Simulation summary

- Fr2CrH4F10 (space group #14): r2SCAN+U mean atoms-in-molecules (AIM) basin volume for Fr 39.4 Å3, mean atoms-in-molecules (AIM) basin volume for Cr 6.3 Å3, mean atoms-in-molecules (AIM) basin volume for H 1.0 Å3, mean atoms-in-molecules (AIM) basin volume for F 16.6 Å3
- BaSrPdO4 (space group #107): DFT-r2SCAN mean atoms-in-molecules (AIM) basin volume for Ba 22.5 Å3, mean atoms-in-molecules (AIM) basin volume for Sr 16.7 Å3, mean atoms-in-molecules (AIM) basin volume for Pd 10.7 Å3, mean atoms-in-molecules (AIM) basin volume for O 13.2 Å3
- GaSbO4 (space group I41md): DFT-r2SCAN mean atoms-in-molecules (AIM) basin volume for Ga 7.0 Å3, mean atoms-in-molecules (AIM) basin volume for Sb 8.9 Å3, mean atoms-in-molecules (AIM) basin volume for O 12.2 Å3
- C16H17NSi (space group #11): r2SCAN+rVV10 mean atoms-in-molecules (AIM) basin volume for N 13.7 Å3, mean atoms-in-molecules (AIM) basin volume for H 7.1 Å3, mean atoms-in-molecules (AIM) basin volume for Si 4.5 Å3, mean atoms-in-molecules (AIM) basin volume for C 11.3 Å3
- RbAg2Br6 (space group C2/m): r2SCAN+rVV10 mean atoms-in-molecules (AIM) basin volume for Rb 27.8 Å3, mean atoms-in-molecules (AIM) basin volume for Ag 21.6 Å3, mean atoms-in-molecules (AIM) basin volume for Br 36.6 Å3
- Ba2Ag3Ga4Al (space group P-4m2): DFT-r2SCAN mean atoms-in-molecules (AIM) basin volume for Ba 26.5 Å3, mean atoms-in-molecules (AIM) basin volume for Ag 24.3 Å3, mean atoms-in-molecules (AIM) basin volume for Ga 22.4 Å3, mean atoms-in-molecules (AIM) basin volume for Al 16.6 Å3
- K2FeIrO6 (space group #225): r2SCAN+U mean atoms-in-molecules (AIM) basin volume for K 15.1 Å3, mean atoms-in-molecules (AIM) basin volume for Fe 7.6 Å3, mean atoms-in-molecules (AIM) basin volume for Ir 9.9 Å3, mean atoms-in-molecules (AIM) basin volume for O 12.1 Å3
- SrLaMg2 (space group #225): DFT-r2SCAN mean atoms-in-molecules (AIM) basin volume for Sr 23.5 Å3, mean atoms-in-molecules (AIM) basin volume for La 36.9 Å3, mean atoms-in-molecules (AIM) basin volume for Mg 37.9 Å3
- Li2Ni3GaO8 (space group C2/m): r2SCAN+U mean atoms-in-molecules (AIM) basin volume for Li 3.0 Å3, mean atoms-in-molecules (AIM) basin volume for Ni 7.0 Å3, mean atoms-in-molecules (AIM) basin volume for Ga 7.0 Å3, mean atoms-in-molecules (AIM) basin volume for O 12.2 Å3
- Sr2Rh3PdSn4 (space group #115): DFT-r2SCAN mean atoms-in-molecules (AIM) basin volume for Sr 19.0 Å3, mean atoms-in-molecules (AIM) basin volume for Rh 24.4 Å3, mean atoms-in-molecules (AIM) basin volume for Pd 22.5 Å3, mean atoms-in-molecules (AIM) basin volume for Sn 22.9 Å3
- TaFeAs (space group #62): DFT-r2SCAN mean atoms-in-molecules (AIM) basin volume for Ta 14.1 Å3, mean atoms-in-molecules (AIM) basin volume for Fe 11.3 Å3, mean atoms-in-molecules (AIM) basin volume for As 16.4 Å3
- Pd2V2O7 (space group C2/c): DFT-r2SCAN mean atoms-in-molecules (AIM) basin volume for Pd 19.7 Å3, mean atoms-in-molecules (AIM) basin volume for V 7.8 Å3, mean atoms-in-molecules (AIM) basin volume for O 15.9 Å3
- MgFe2O5 (space group Cmcm): r2SCAN+U mean atoms-in-molecules (AIM) basin volume for Mg 4.7 Å3, mean atoms-in-molecules (AIM) basin volume for Fe 7.1 Å3, mean atoms-in-molecules (AIM) basin volume for O 13.8 Å3
- AgCuAl2O4 (space group #187): DFT-r2SCAN mean atoms-in-molecules (AIM) basin volume for Ag 16.4 Å3, mean atoms-in-molecules (AIM) basin volume for Cu 13.3 Å3, mean atoms-in-molecules (AIM) basin volume for Al 3.2 Å3, mean atoms-in-molecules (AIM) basin volume for O 11.9 Å3
- Mn2WSi (space group #123): DFT-r2SCAN mean atoms-in-molecules (AIM) basin volume for Mn 10.8 Å3, mean atoms-in-molecules (AIM) basin volume for W 14.1 Å3, mean atoms-in-molecules (AIM) basin volume for Si 12.3 Å3
- cubic Sr2NiIrO6: r2SCAN+U mean atoms-in-molecules (AIM) basin volume for Sr 15.8 Å3, mean atoms-in-molecules (AIM) basin volume for Ni 8.0 Å3, mean atoms-in-molecules (AIM) basin volume for Ir 10.1 Å3, mean atoms-in-molecules (AIM) basin volume for O 12.0 Å3
- microcline (KAlSi3O8): DFT-r2SCAN mean atoms-in-molecules (AIM) basin volume for K 20.4 Å3, mean atoms-in-molecules (AIM) basin volume for Al 3.5 Å3, mean atoms-in-molecules (AIM) basin volume for Si 2.7 Å3, mean atoms-in-molecules (AIM) basin volume for O 18.5 Å3
- LiFeCr4O8 (space group F-43m): r2SCAN+U mean atoms-in-molecules (AIM) basin volume for Li 3.1 Å3, mean atoms-in-molecules (AIM) basin volume for Fe 9.8 Å3, mean atoms-in-molecules (AIM) basin volume for Cr 7.6 Å3, mean atoms-in-molecules (AIM) basin volume for O 12.4 Å3
- Hf2TaRh5 (space group #55): DFT-r2SCAN mean atoms-in-molecules (AIM) basin volume for Hf 12.2 Å3, mean atoms-in-molecules (AIM) basin volume for Ta 12.8 Å3, mean atoms-in-molecules (AIM) basin volume for Rh 17.9 Å3
- TiNbTe4 (space group #12): r2SCAN+rVV10 mean atoms-in-molecules (AIM) basin volume for Ti 10.9 Å3, mean atoms-in-molecules (AIM) basin volume for Nb 15.5 Å3, mean atoms-in-molecules (AIM) basin volume for Te 34.2 Å3
- HfNiZnAl (space group #216): DFT-r2SCAN mean atoms-in-molecules (AIM) basin volume for Hf 13.8 Å3, mean atoms-in-molecules (AIM) basin volume for Ni 17.9 Å3, mean atoms-in-molecules (AIM) basin volume for Zn 16.8 Å3, mean atoms-in-molecules (AIM) basin volume for Al 10.4 Å3
- BiVO3F (space group #14): r2SCAN+U mean atoms-in-molecules (AIM) basin volume for Bi 19.2 Å3, mean atoms-in-molecules (AIM) basin volume for V 7.2 Å3, mean atoms-in-molecules (AIM) basin volume for O 14.6 Å3, mean atoms-in-molecules (AIM) basin volume for F 12.7 Å3
- ScTiFe4 (space group #216): DFT-r2SCAN mean atoms-in-molecules (AIM) basin volume for Sc 10.6 Å3, mean atoms-in-molecules (AIM) basin volume for Ti 11.8 Å3, mean atoms-in-molecules (AIM) basin volume for Fe 15.3 Å3
- SrAg2Al5 (space group #71): DFT-r2SCAN mean atoms-in-molecules (AIM) basin volume for Sr 19.2 Å3, mean atoms-in-molecules (AIM) basin volume for Ag 30.2 Å3, mean atoms-in-molecules (AIM) basin volume for Al 15.8 Å3
- C10H8ClN3O4 (space group P-1): r2SCAN+rVV10 mean atoms-in-molecules (AIM) basin volume for C 8.6 Å3, mean atoms-in-molecules (AIM) basin volume for H 6.2 Å3, mean atoms-in-molecules (AIM) basin volume for O 16.6 Å3, mean atoms-in-molecules (AIM) basin volume for N 11.1 Å3, mean atoms-in-molecules (AIM) basin volume for Cl 27.2 Å3
- SrRhZn2Ga (space group P4/mmm): DFT-r2SCAN mean atoms-in-molecules (AIM) basin volume for Sr 20.9 Å3, mean atoms-in-molecules (AIM) basin volume for Rh 23.1 Å3, mean atoms-in-molecules (AIM) basin volume for Zn 21.3 Å3, mean atoms-in-molecules (AIM) basin volume for Ga 23.0 Å3
- Zr4AlGeC2 (space group #187): DFT-r2SCAN mean atoms-in-molecules (AIM) basin volume for Zr 14.0 Å3, mean atoms-in-molecules (AIM) basin volume for Al 26.0 Å3, mean atoms-in-molecules (AIM) basin volume for Ge 24.6 Å3, mean atoms-in-molecules (AIM) basin volume for C 14.6 Å3
- PbZr(PO4)2 (space group #12): DFT-r2SCAN mean atoms-in-molecules (AIM) basin volume for Pb 22.4 Å3, mean atoms-in-molecules (AIM) basin volume for Zr 10.0 Å3, mean atoms-in-molecules (AIM) basin volume for P 2.8 Å3, mean atoms-in-molecules (AIM) basin volume for O 16.2 Å3
- Ca2Ni4ZnSn3 (space group #115): DFT-r2SCAN mean atoms-in-molecules (AIM) basin volume for Ca 14.1 Å3, mean atoms-in-molecules (AIM) basin volume for Ni 17.6 Å3, mean atoms-in-molecules (AIM) basin volume for Zn 17.1 Å3, mean atoms-in-molecules (AIM) basin volume for Sn 24.4 Å3
- Na5Dy4Si4O16F (space group #82): DFT-r2SCAN mean atoms-in-molecules (AIM) basin volume for Na 8.5 Å3, mean atoms-in-molecules (AIM) basin volume for Dy 12.8 Å3, mean atoms-in-molecules (AIM) basin volume for Si 2.7 Å3, mean atoms-in-molecules (AIM) basin volume for O 15.2 Å3, mean atoms-in-molecules (AIM) basin volume for F 11.5 Å3
- C8H8N2O (space group #2): r2SCAN+rVV10 mean atoms-in-molecules (AIM) basin volume for C 8.9 Å3, mean atoms-in-molecules (AIM) basin volume for H 5.6 Å3, mean atoms-in-molecules (AIM) basin volume for O 17.4 Å3, mean atoms-in-molecules (AIM) basin volume for N 17.0 Å3
- La2Cu2Sn (space group #65): DFT-r2SCAN mean atoms-in-molecules (AIM) basin volume for La 23.6 Å3, mean atoms-in-molecules (AIM) basin volume for Cu 20.0 Å3, mean atoms-in-molecules (AIM) basin volume for Sn 34.4 Å3